DFT results

* GaN(0001) with 75% of the surface Ga atoms terminated by OH and 25% by H₂O, after adsorption of 1.9 HF/nm², 1.05 nm^2 surface supercell: r²SCAN+rVV10 (remark: a rebuilt layer, which a real surface needn't reach; from a provisional projection; the polar slab has an unscreened field; the starting surface has a lower form) ICOHP before modification, averaged over the intact back bonds between N and lifted surface Ga bound to 1 added F -5.64 eV, ICOHP on the modified surface averaged over the intact backbonds to N neighbors of a raised surface Ga bearing 1 added F -4.08 eV
* bare TaN(100) in the cubic structure following hydrogen adsorption, 10.4 × 10¹⁴ cm⁻² H added, 0.77 nm^2 surface supercell: r²SCAN+rVV10 (remark: a rebuilt layer, which a real surface needn't reach; from a provisional projection; the slab may be too thin; the starting surface has a lower form) ICOHP before modification, averaged over the intact back bonds between N and lifted surface Ta bound to 4 added H -2.75 eV, ICOHP on the modified surface averaged over the intact backbonds to N neighbors of a raised surface Ta bearing 4 added H -4.44 eV